First-principles data

MACE-MPA-0 (machine-learned potential) gives GeSi3 in Pmmn (+3% biaxial strain in the (001) plane) a strain energy per atom of 14.24 meV per atom and an average in-plane stress (σxx + σyy)/2 (tensile > 0) of 3.557 GPa.

AM05 gives AlSb in F-43m (+1.5% biaxial strain in the (110) plane) a strain energy per atom of 4.395 meV per atom and an average in-plane stress (σxx + σyy)/2 (tensile > 0) of 1.577 GPa.

WC predicts that Ba2SeH2 in I4/mmm (+0.5% biaxial strain in the (100) plane) has a strain energy per atom of 0.237 meV per atom and an average in-plane stress (σxx + σyy)/2 (tensile > 0) of 0.422 GPa.

r²SCAN+D3(BJ) predicts that cubic perovskite CaCsBr3 in Pm-3m (+1% uniaxial strain along [001], other dimensions held) has a strain energy per atom of 0.502 meV per atom and an applied uniaxial stress (σ > 0 for tension) of 0.507 GPa.

r²SCAN-L gives Sn2CdSe2Te in P3m1 (+3% biaxial strain in the (0001) plane, other dimensions held) a strain energy per atom of 12.65 meV per atom and an average in-plane stress (σxx + σyy)/2 (tensile > 0) of 2.405 GPa.

r²SCAN gives perovskite TaKO3 (+3.6% shear strain between [001] and [110]) a strain energy per atom of 5.538 meV per atom and a stress in shear of 3.881 GPa.

vdW-DF3-opt2 predicts that B3 BeTe (+0.5% uniaxial strain along [001]) has a strain energy per atom of 0.038 meV per atom and an applied uniaxial stress (σ > 0 for tension) of 0.395 GPa.

r²SCAN predicts that KAcSe2 in R-3m (-1% biaxial strain in the (0001) plane) has a strain energy per atom of 1.595 meV per atom and an average in-plane stress (σxx + σyy)/2 (tensile > 0) of -0.744 GPa.

MACE-MPA-0 (machine-learned potential) predicts that BiGaO3 in Cm (+1% biaxial strain in the (001) plane) has a strain energy per atom of 1.563 meV per atom and an average in-plane stress (σxx + σyy)/2 (tensile > 0) of 1.779 GPa.

r²SCAN+rVV10+SOC gives SnPb2Mg2S5 in R3m (+2.4% uniaxial strain along [0001]) a strain energy per atom of 3.249 meV per atom and an applied uniaxial stress (σ > 0 for tension) of 1.991 GPa.

MEAM (force field) gives D022 VPt3 in I4/mmm (+0.75% uniaxial strain along [110]) a strain energy per atom of 0.840 meV per atom and an applied uniaxial stress (σ > 0 for tension) of 2.602 GPa.

SevenNet-0 (machine-learned potential) predicts that ZnNiPtTi in I-4m2 (-2.25% uniaxial strain along [100]) has a strain energy per atom of 1.271 meV per atom and an applied uniaxial stress (σ > 0 for tension) of -1.294 GPa.

r²SCAN gives ordered In0.2Ga0.8Sb in R3m (+2.4% biaxial strain in the (0001) plane, other dimensions held) a strain energy per atom of 12.56 meV per atom and an average in-plane stress (σxx + σyy)/2 (tensile > 0) of 2.635 GPa.

GGA-PBEsol predicts that Al2Sr3As4 in C2/c (-0.75% biaxial strain in the (100) plane) has a strain energy per atom of 0.937 meV per atom and an average in-plane stress (σxx + σyy)/2 (tensile > 0) of -0.775 GPa.

GGA-PBEsol predicts that hexagonal WSi2 in P6222 (+1.6% uniaxial strain along [11-20], other dimensions held) has a strain energy per atom of 4.604 meV per atom and an applied uniaxial stress (σ > 0 for tension) of 6.777 GPa.

r²SCAN predicts that Ta2O5 in Cmmm (+5.4% shear strain between [100] and [010]) has a strain energy per atom of 1.944 meV per atom and a stress in shear of 0.867 GPa.

OFR2 predicts that ordered Si0.5Ge0.25Sn0.25 in Fmm2 (+0.5% uniaxial strain along [001]) has a strain energy per atom of -0.225 meV per atom and an applied uniaxial stress (σ > 0 for tension) of 0.446 GPa.

rSCAN predicts that HgRb2GeSe4 in I-42m (-1% biaxial strain in the (100) plane) has a strain energy per atom of 1.291 meV per atom and an average in-plane stress (σxx + σyy)/2 (tensile > 0) of -0.590 GPa.

MACE-MPA-0 (machine-learned potential) gives gamma-CuTi-type AgTi (+2.4% uniaxial strain along [110], other dimensions held) a strain energy per atom of 4.157 meV per atom and an applied uniaxial stress (σ > 0 for tension) of 3.072 GPa.

r²SCAN predicts that Cd2Sn2As2BiSb in C2 (+1.2% uniaxial strain along [100]) has a strain energy per atom of 0.661 meV per atom and an applied uniaxial stress (σ > 0 for tension) of 0.553 GPa.

PET-OMat-S (machine-learned potential) predicts that chalcopyrite AlCuSe2 in I-42d (+0.75% uniaxial strain along [110]) has a strain energy per atom of 0.299 meV per atom and an applied uniaxial stress (σ > 0 for tension) of 0.564 GPa.

GGA-PBEsol gives GaPO4 in I-4 (+0.5% uniaxial strain along [110]) a strain energy per atom of 0.005 meV per atom and an applied uniaxial stress (σ > 0 for tension) of 0.178 GPa.

PET-MAD-S 1.6 (machine-learned potential) predicts that AlAg2AsS4 in P1 (+2.4% biaxial strain in the (001) plane) has a strain energy per atom of 2.396 meV per atom and an average in-plane stress (σxx + σyy)/2 (tensile > 0) of 0.521 GPa.

PET-MAD-S 1.6 (machine-learned potential) predicts that Hf2Si in I4/mcm (+2% uniaxial strain along [110], other dimensions held) has a strain energy per atom of 5.257 meV per atom and an applied uniaxial stress (σ > 0 for tension) of 4.512 GPa.

r²SCAN-L gives TiHfMg2O6 in R3 (+1.5% uniaxial strain along [0001]) a strain energy per atom of 1.654 meV per atom and an applied uniaxial stress (σ > 0 for tension) of 3.646 GPa.

AM05 gives SnHgAg2S3Se in Cm (-1% uniaxial strain along [010]) a strain energy per atom of 0.353 meV per atom and an applied uniaxial stress (σ > 0 for tension) of -0.437 GPa.

optPBE-vdW predicts that chalcopyrite SnZnAs2 (-0.5% biaxial strain in the (001) plane) has a strain energy per atom of 0.343 meV per atom and an average in-plane stress (σxx + σyy)/2 (tensile > 0) of -0.385 GPa.

SevenNet-0 (machine-learned potential) gives SnHgCu2Se2Te2 in Fmm2 (+1% uniaxial strain along [010]) a strain energy per atom of 0.238 meV per atom and an applied uniaxial stress (σ > 0 for tension) of 0.261 GPa.

SCAN predicts that SnSiO4 in Cmmm (+2% uniaxial strain along [001]) has a strain energy per atom of 5.040 meV per atom and an applied uniaxial stress (σ > 0 for tension) of 7.650 GPa.

MACE-MPA-0+D3(BJ) (machine-learned potential) predicts that SrO2 in Immm (+2% uniaxial strain along [100]) has a strain energy per atom of 1.772 meV per atom and an applied uniaxial stress (σ > 0 for tension) of 1.840 GPa.

AM05 gives YSH in P-6m2 (-0.8% biaxial strain in the (11-20) plane) a strain energy per atom of 1.355 meV per atom and an average in-plane stress (σxx + σyy)/2 (tensile > 0) of -1.847 GPa.

GGA-PBEsol predicts that Ba2OTe in P4/nmm (+4.5% shear strain between [001] and [100]) has a strain energy per atom of 2.034 meV per atom and a stress in shear of 0.470 GPa.